{"compound": "a-InGaZnO4 (cooling rate 3 K/ps)", "system": "O atom (bonded to 2 In, 1 Ga and 1 Zn; 3.98 Å from the defect) at interstitial H (charge +1; as a hydroxyl; nearest metals Zn at 2.4 Å, Zn at 2.5 Å, In at 2.7 Å, Ga at 2.7 Å and Zn at 2.8 Å)", "method": "r2SCAN", "remark": "such values missed their lab check; a learned potential made the glass; includes a lasting rearrangement of the glass", "C_Q (e²qQ/h) of ¹⁷O [MHz]": -2.74, "EFG asymmetry parameter η": 0.57}